Calculated properties

SrCaMnN3 [Cc] by r2SCAN meta-GGA → transport spin polarization for the optimal current direction 0.0 %, maximum altermagnetic splitting ΔE_max 0.00 eV, mean altermagnetic band splitting 0.000 eV, E(lowest non-altermagnetic order) − E(lowest altermagnetic order) -0.4 meV per magnetic atom